With PET-OMat-S (machine-learned potential), we obtain for Hf3Mo2N5 (space group R-3m) a formation energy from the elements of -1.19 eV atom⁻¹. With LDA, we obtain for BaSnS2 (space group P2_1/c) a formation energy from the elements of -1.40 eV atom⁻¹. Calculations on NbWMo2S8 (space group Pmm2) with r²SCAN+D3(BJ) yield a formation energy from the elements of -1.08 eV atom⁻¹. Calculations on ordered ZnSn0.5Ge0.5O3 (space group R3) with PBE (remark: doubtful: it includes the strain energy of another functional's geometry) yield a formation energy from the elements of -1.48 eV atom⁻¹. With PBEsol, we obtain for Sr2GeReO6 (space group P-3m1) (remark: not the ground state) a formation energy from the elements of -2.00 eV atom⁻¹. Calculations on CdTi4P4S (space group I4/mmm) with PBE (remark: doubtful: it includes the strain energy of another functional's geometry) yield a formation energy from the elements of -0.62 eV atom⁻¹. With PBE, we obtain for ordered HgSe0.5Te0.5 (space group P3m1) (remark: doubtful) a formation energy from the elements of -0.15 eV atom⁻¹. With PBE, we obtain for SrSnZr2O6 (space group Pmm2) a formation energy from the elements of -2.88 eV atom⁻¹. Calculations on ordered GaTe0.25Se0.25S0.5 (space group Pm) with PBEsol+SOC (remark: doubtful: it includes the strain energy of another functional's geometry) yield a formation energy from the elements of -0.43 eV atom⁻¹. With PBEsol, we obtain for PbZnSSe (space group P3m1) (remark: doubtful: it includes the strain energy of another functional's geometry) a formation energy from the elements of -0.44 eV atom⁻¹. Calculations on B3Sb2As (space group Imm2) with PET-OMat-S+D3(BJ) (machine-learned potential) yield a formation energy from the elements of 0.27 eV atom⁻¹. Calculations on SmTiO2S (space group P4/mmm) with MACE-MPA-0 (machine-learned potential) yield a formation energy from the elements of -2.52 eV atom⁻¹. With LDA, we obtain for TaNbP2 (space group C2) a formation energy from the elements of -1.09 eV atom⁻¹. Calculations on Ta2Nb3CN4 (space group Amm2) with r²SCAN (remark: doubtful: it includes the strain energy of another functional's geometry) yield a formation energy from the elements of -1.13 eV atom⁻¹. Experiment gives SiO2 (P3221) a formation enthalpy of -217 kcal/mol (α-quartz). Calculations on α-quartz SiO2 (space group P3221) with PBEsol yield a formation energy from the elements of -2.85 eV atom⁻¹. With PET-OMat-S (machine-learned potential), we obtain for KSrH3 (space group Pm-3m) a formation energy from the elements of 0.05 eV atom⁻¹. With PBEsol, we obtain for ordered HgS0.25Se0.5Te0.25 (space group Cm) a formation energy from the elements of -0.10 eV atom⁻¹. Calculations on Sc3Ru2 (space group P6_3/m) with PET-MAD-S 1.6 (machine-learned potential) yield a formation energy from the elements of -0.30 eV atom⁻¹. Calculations on SrScCrO4 (space group Pnma) with PBE+U yield a formation energy from the elements of -2.90 eV atom⁻¹. Calculations on MoReS4 (space group P-6m2) with PET-OMat-S (machine-learned potential) (remark: doubtful: it includes the strain energy of another functional's geometry) yield a formation energy from the elements of -0.56 eV atom⁻¹. With LDA, we obtain for Ti3Mo3Ge5 (space group Cm) a formation energy from the elements of -0.01 eV atom⁻¹. Calculations on a 2D sheet of BiSb3Se6 with MACE-MPA-0 (machine-learned potential) yield a formation energy from the elements of -0.31 eV atom⁻¹. Calculations on W2BSi (space group P-6m2) with PBEsol yield a formation energy from the elements of -0.10 eV atom⁻¹. With LAK, we obtain for ordered WS0.5Se1.5 (space group P-6m2) (remark: doubtful: it includes the strain energy of another functional's geometry) a formation energy from the elements of -0.56 eV atom⁻¹. With optB88-vdW, we obtain for SnPb3Te4 (space group R3m) a formation energy from the elements of -0.43 eV atom⁻¹. Calculations on CrVCN (space group R3m) with AM05 (remark: doubtful: it includes the strain energy of another functional's geometry) yield a formation energy from the elements of -0.58 eV atom⁻¹. With PBEsol, we obtain for AuAgIn6 (space group R-3m) (remark: doubtful: it includes the strain energy of another functional's geometry) a formation energy from the elements of 0.07 eV atom⁻¹. With r²SCAN, we obtain for VSnS4 (space group P3m1) (spins ferromagnetic) (remark: doubtful: it includes the strain energy of another functional's geometry) a formation energy from the elements of -0.70 eV atom⁻¹. Calculations on a 2D sheet of Al2PbGeI2 with SevenNet-l3i5 (machine-learned potential) yield a formation energy from the elements of -0.13 eV atom⁻¹. Calculations on ordered Al0.25Ga0.75P (space group Cm) with LDA yield a formation energy from the elements of -0.45 eV atom⁻¹. Calculations on a sheet of VS2 with SevenNet-l3i5 (machine-learned potential) yield a formation energy from the elements of -0.87 eV atom⁻¹. With PBE+U, we obtain for CaTmMn2O6 (space group Pmc2_1) a formation energy from the elements of -2.81 eV atom⁻¹.